With r2SCAN+rVV10+SOC, we obtain for the (110) surface of Sc3Au2Cu (P4/mmm) (7.0 Å film) (remark: doubtful: it includes the strain energy of another functional's geometry) a surface formation energy of 1.5 J m-2.
Calculations on a (3 1 1)-oriented surface of L12 TiCo<sub>3</sub> (Pm-3m) (6.4 Å slab) with r2SCAN+rVV10 (remark: doubtful: it includes the strain energy of another functional's geometry) yield a surface formation energy of 2.9 J m-2.
Calculations on the (10-10) surface of Cu3Sn (P63/mmc) (9.5 Å film) with MACE-MPA-0 (machine-learned potential) yield a surface formation energy of 0.7 J m-2.
With r2SCAN+rVV10, we obtain for a (11-20)-oriented surface of CrMo<sub>2</sub>CN<sub>2</sub> (P-6m2) (8.5 Å slab) a surface formation energy of 3.1 J m-2.
Calculations on a (1 1 0)-oriented surface of Ag<sub>4</sub>Cu (P4/mmm) (6.1 Å slab) with DFT-LDA (remark: doubtful: it includes the strain energy of another functional's geometry) yield a surface formation energy of 1.4 J m-2.
Calculations on the (11-20) surface of Zr6AlO (R-3) (8.4 Å film) with r2SCAN+SOC (remark: doubtful: it includes the strain energy of another functional's geometry) yield a surface formation energy of 2.0 J m-2.
With HSE06 hybrid DFT, we obtain for the (110) surface of La3Ni4Si2 (C2/m) (14.9 Å film) (remark: doubtful: it includes the strain energy of another functional's geometry) a surface formation energy of 1.3 J m-2.
Calculations on a (11-20)-oriented surface of Ru<sub>2</sub>PtNiAl<sub>4</sub> (R-3m) (4.2 Å slab) with r2SCAN+rVV10 yield a surface formation energy of 2.4 J m-2.
With r2SCAN meta-GGA, we obtain for a (1 1 0)-oriented surface of LiVSi<sub>2</sub>O<sub>6</sub> (C2/c) (12.5 Å slab) a surface formation energy of 0.9 J m-2.
Calculations on a (0 1 0)-oriented surface of ZrRhAs (Pnma) (7.8 Å slab) with r2SCAN+D3(BJ)+SOC (remark: doubtful: it includes the strain energy of another functional's geometry) yield a surface formation energy of 2.4 J m-2.
With DFT (PBEsol), we obtain for a (1 0 0)-oriented surface of CaRuNiSi<sub>2</sub> (I-4m2) (5.9 Å slab) a surface formation energy of 1.9 J m-2.
With HSE06 hybrid DFT, we obtain for a (11-20)-oriented surface of AlBNP (P3m1) (7.9 Å slab) a surface formation energy of 1.4 J m-2.
With PET-OMAD-S (machine-learned potential), we obtain for a (0 1 0)-oriented surface of CsInBr<sub>3</sub> (P-1) (22.5 Å slab) a surface formation energy of 0.1 J m-2.
With r2SCAN meta-GGA, we obtain for a (1 0 0)-oriented surface of SrAu<sub>2</sub>ZnGa (I-4m2) (6.4 Å slab) a surface formation energy of 0.9 J m-2.
With r2SCAN+SOC, we obtain for a (1 0 0)-oriented surface of TaNb<sub>2</sub>Mo<sub>5</sub> (I4/mmm) (9.0 Å slab) a surface formation energy of 2.8 J m-2.
Calculations on a (1 1 0)-oriented surface of Fr<sub>2</sub>ScInCl<sub>6</sub> (Fm-3m) (7.7 Å slab) with DFT (PBEsol) yield a surface formation energy of 0.1 J m-2.
Calculations on a (1 0 0)-oriented surface of Au<sub>8</sub>Al (C2/m) (8.8 Å slab) with MACE-MPA-0 (machine-learned potential) yield a surface formation energy of 0.8 J m-2.
Calculations on a (0 0 1)-oriented surface of BaTeS<sub>3</sub> (Pnma) (16.5 Å slab) with r2SCAN meta-GGA yield a surface formation energy of 0.3 J m-2.
Calculations on a (1 0 0)-oriented surface of calcium metagermanate perovskite (Pnma) (5.3 Å slab) with MACE-MPA-0 (machine-learned potential) yield a surface formation energy of 0.9 J m-2.
Calculations on a (10-10)-oriented surface of PdRhSe<sub>3</sub> (R-3) (5.5 Å slab) with HSE06 hybrid DFT (remark: doubtful: it includes the strain energy of another functional's geometry) yield a surface formation energy of 0.7 J m-2.
With MACE-MPA-0 (machine-learned potential), we obtain for a (11-20)-oriented surface of IrRhCoNi (R3m) (7.9 Å slab) a surface formation energy of 2.4 J m-2.
Calculations on a (1 0 0)-oriented surface of LaFe<sub>2</sub>PN (Cmcm) (7.5 Å slab) with DFT (PBEsol) yield a surface formation energy of 1.9 J m-2.
With DFT-LDA, we obtain for a (0 1 0)-oriented surface of Rh<sub>5</sub>Sn (Cmmm) (11.6 Å slab) (remark: doubtful: it includes the strain energy of another functional's geometry) a surface formation energy of 3.2 J m-2.
With DFT-LDA, we obtain for a (0 1 0)-oriented surface of Cu<sub>2</sub>ZnSiS<sub>3</sub>Te (Cm) (11.3 Å slab) (remark: doubtful: it includes the strain energy of another functional's geometry) a surface formation energy of 0.7 J m-2.
With HSE12+SOC, we obtain for a (1 1 0)-oriented surface of Ti<sub>2</sub>NbCN<sub>2</sub> (I4mm) (6.4 Å slab) (remark: doubtful: it includes the strain energy of another functional's geometry) a surface formation energy of 1.5 J m-2.
With AM05, we obtain for the (11-20) surface of MgLaAu2Zn2 (P-3m1) (6.7 Å film) (remark: doubtful: it includes the strain energy of another functional's geometry) a surface formation energy of 1.3 J m-2.
With SCAN+rVV10, we obtain for the (100) surface of WZnAl2 (I-4m2) (5.5 Å film) (remark: doubtful: it includes the strain energy of another functional's geometry) a surface formation energy of 2.7 J m-2.
With r2SCAN meta-GGA, we obtain for a (1 0 0)-oriented surface of MoCo<sub>2</sub>Pt (I-4m2) (5.5 Å slab) a surface formation energy of 2.7 J m-2.
Calculations on the (100) surface of HfNb2Si2 (P4/mbm) (13.6 Å film) with PET-OMat-S (machine-learned potential) yield a surface formation energy of 2.4 J m-2.
With r2SCAN meta-GGA, we obtain for the (100) surface of VZnGa2 (I-4m2) (3.6 Å film) (remark: doubtful: it includes the strain energy of another functional's geometry) a surface formation energy of 1.8 J m-2.
With DFT-LDA, we obtain for a (10-10)-oriented surface of Ti<sub>2</sub>CoGa<sub>3</sub> (P6<sub>3</sub>/mmc) (8.7 Å slab) (remark: doubtful: it includes the strain energy of another functional's geometry) a surface formation energy of 1.8 J m-2.
With r2SCAN meta-GGA, we obtain for a (11-20)-oriented surface of NaRhS<sub>2</sub> (P-3m1) (9.0 Å slab) a surface formation energy of 1.1 J m-2.